First-principles data

[DFT (r2SCAN)] La2Ag5Al3 [P-4m2, no. 115]: Fermi-level DOS projected onto La 5d orbitals (per eV per La atom) = 1.38, Fermi-level DOS projected onto La 4f orbitals (per eV per La atom) = 0.10, Fermi-level DOS projected onto Ag 4d orbitals (per eV per Ag atom) = 0.067, Fermi-level DOS projected onto Al 3p orbitals (per eV per Al atom) = 0.38